- La2NiCu (Fm-3m): vdW-DF2 (remark: doubtful: it includes the strain energy of another functional's geometry) energy relative to the P21/m structure 88.71 meV/atom
- SrScAgTe3 (No. 12): DFT-LDA (remark: doubtful: it includes the strain energy of another functional's geometry) energy relative to the P21/m structure 62.47 meV/atom
- VHg (Pm-3m): vdW-DF-cx (remark: not the ground state; doubtful: it includes the strain energy of another functional's geometry) energy relative to the P21/m structure 171.6 meV/atom
- CsRbAgBi (Ama2): SCAN energy relative to the P21/m structure 7.60 meV/atom
- BaBi2 (No. 227): r2SCAN+SOC (remark: doubtful) energy relative to the P21/m structure 167.4 meV/atom
- VAu (No. 166): PET-OMat-S (machine-learned potential) energy relative to the P21/m structure 184.7 meV/atom
- KHCl2 (No. 166): PET-OMAD-S (machine-learned potential) (remark: doubtful: it includes the strain energy of another functional's geometry) energy relative to the P21/m structure -26.56 meV/atom
- AlSBr (R3m): rev-vdW-DF2 energy relative to the P21/m structure 3.30 meV/atom